DFT results

Task: estimate the HISS result for a (100)-oriented Mg4MnSTe4 surface (I-4, #82) (film 9.8 angstroms in thickness).
Answer: electron affinity 3.81 eV

Task: estimate the PBEsol result for V_{Hg}⁰ in a sheet of mercury selenide (supercell size: 32 atoms).
Answer: electron affinity 4.11 eV